r2SCAN+rVV10 predicts that C12H7N3OS (Cc) has an elastic constant (C46) of -0.3 GPa. HSE06 predicts that Sr2AtO6H (P1, No. 1) has a calculated band gap of 2.9 eV. HSE06 predicts that C12H13NO3 (P21, No. 4) has a calculated band gap of 4.3 eV. r²SCAN predicts that ErNiGa (Pnma) has a resistivity times mean free path along worst axis of 24.3 ×10⁻¹⁶ Ω m². r2SCAN+U shifted to the HSE06 gap predicts that Sr2MnMoO6 (C2/c) has a refractive index at long wavelengths of 2.31, an electronic permittivity of 5.36, a refractive index at 589 nm of 2.75, a birefringence at long wavelengths of 0.046, a birefringence at 589 nm of 0.342 and an onset of direct absorption at 1 per μm of 1.96 eV. r²SCAN gives BaMg2Ir2 (I4/mmm) a nearest neighbours (Ir–Ir) of 2.45 Å, a nearest neighbours (Mg–Ir) of 2.72 Å and a nearest neighbours (Ba–Ir) of 3.39 Å. r²SCAN gives pyrochlore Cd2Re2O7 a nearest neighbours (Re–O) of 1.94 Å and a nearest neighbours (Cd–O) of 2.22 Å. r²SCAN predicts that Gd2Tl (P63/mmc, No. 194) has a states at the Fermi level of 0.80 per eV per atom. r²SCAN gives ZrTiAl2 (P4/mmm, No. 123) a quadrupole coupling size (Ti) of 10.8 MHz, a highest NQR line (Ti) of 2.26 MHz, a field gradient Vzz (Al) of -2.75 ×10²¹ V/m², a field gradient's asymmetry (Al) of 0.19, a quadrupole coupling size (Al) of 9.76 MHz and a highest NQR line (Al) of 2.91 MHz. r²SCAN gives DyAuSn (P63mc, No. 186) a reflectance (450 nm) of 56 %, a reflectance (550 nm) of 56 %, a reflectance (633 nm) of 56 % and a reflectance (650 nm) of 55 %. HSE06 predicts that RbYSe4 (P4/nbm, No. 125) has a calculated least direct gap of 2.11 eV and a calculated band gap with spin-orbit coupling of 1.25 eV. r²SCAN gives CuCd(AsO4)(OH) (Pnma, No. 62) an electron mass (along c) of 5.6 m_e, an electron mass (along b) of 7.5 m_e and an electron mass (along a) of 11 m_e. r²SCAN gives Rh5Zn4Sn (P4/mmm) a plasma frequency of 5.17 eV, a rms Fermi velocity of 7.01 ×10⁵ m/s, a resistivity times mean free path of 13.3 ×10⁻¹⁶ Ω m², a lowest plasma frequency of 3.94 eV, a highest plasma frequency of 5.69 eV and a resistivity times mean free path along best axis of 10.8 ×10⁻¹⁶ Ω m². r²SCAN gives Pd8CuSb2 (Immm, No. 71) a formation energy of -0.3 eV/atom. r²SCAN gives Ba4SrBi3O12 (Im-3m, No. 229) a nearest neighbours (Bi–O) of 2.04 Å, a nearest neighbours (Sr–O) of 2.33 Å and a nearest neighbours (Ba–O) of 3.09 Å. r²SCAN gives Y2GeS (I41/amd, No. 141) an elastic constant (C11) of 192 GPa, an elastic constant (C12) of 25.3 GPa, an elastic constant (C13) of 24.5 GPa, an elastic constant (C33) of 177 GPa, an elastic constant (C44) of 40.7 GPa and an elastic constant (C66) of 45.9 GPa. r2SCAN shifted to the HSE06 gap gives Cu2MnSnSe2S2 (C2) a calculated onset above band gap of 0.03 eV, an onset of direct absorption at 10 per μm of 2.05 eV, a direct absorption at 589 nm of 13 per μm and an efficiency of an ideal solar cell 0.5 μm thick by direct absorption of 31.9 %. r²SCAN predicts that Tl3Zn2SnF9 (P-3m1, No. 164) has an electron density of states mass of 2.6 m_e, an effective density of conduction states at 300 K of 1.1e+20 per cm³, a distance to the next conduction band of 0.00 eV, a hole mass of 2.3 m_e, a hole density of states mass of 3.4 m_e and an effective density of valence states at 300 K of 1.5e+20 per cm³. r²SCAN gives Ca2RhF8 (C2/m, No. 12) a bulk over shear modulus of 2.70, a longitudinal sound speed of 5.34 km/s, a transverse sound speed of 2.66 km/s, a mean sound speed of 2.98 km/s, a Debye temperature of 374 K and a minimum lattice thermal conductivity of 1.0 W/(m K). r2SCAN+U predicts that Ac3AgCo2O9 (Cc) has an electron mass (along a) of 1.7 m_e and an electron mass (along b) of 2.4 m_e. r²SCAN predicts that Mn5Si (Cmmm, No. 65) has a unscreened plasma energy of free electrons of 3.54 eV, a least unscreened plasma energy over polarisations of 2.87 eV, a lowest plasmon of 18.20 eV, a sunlight absorbed by an opaque piece of 44 %, a daylight through a 10 nm film of 23 % and a width of hyperbolic range of 0.00 eV. HSE06 predicts that Sc2Te3 (C2/c, No. 15) has a calculated band gap of 0.5 eV. r²SCAN gives LaCoSiN (P4/nmm) an elastic constant (C11) of 251 GPa, an elastic constant (C12) of 108 GPa, an elastic constant (C13) of 99.6 GPa, an elastic constant (C33) of 300 GPa, an elastic constant (C44) of 84.7 GPa and an elastic constant (C66) of 102 GPa. r²SCAN gives RuPd2Pt9 (P4/mmm, No. 123) a mean Bader charge (Ru) of 0.61 e, a mean Bader charge (Pd) of 0.17 e and a mean Bader charge (Pt) of -0.10 e.